Ta₂MnCo₃ (P6₃/mmc), double counting: fixed, bands: pbesol, kelvin: 600
functional: PBEsol+DMFT at 600 K with a fixed double counting, paramagnetic
paramagnetic DMFT band gap: 0.0 eV
DMFT mass enhancement: 1.64
linear specific-heat coefficient γ (DMFT, per f.u.): 43.0 mJ/(mol K²)
DMFT persistent local moment: 1.16 μB
instantaneous on-site magnetic moment m_inst (DMFT): 2.31 μB

Cr₂TiN₂ (C2/m)
functional: r²SCAN
ρ: 5.78 g/cc
ΔE vs. competing phases: 93 meV per atom
E_coh per atom: 5.28 eV/atom
total density of states (TDOS) at E_F: 0.30 per eV per atom

La₂NbAg (P2₁/c)
functional: r²SCAN
largest atom-resolved magnetic moment: 0.29 μB
μ_0M_s: 0.01 T
abs((N_↑ − N_↓)/(N_↑ + N_↓)) at E_F: 3 %

Cu₃Fe₂O₆ (Im3̄m)
functional: r2SCAN+U
net magnetic moment μ: 0.00 μB per atom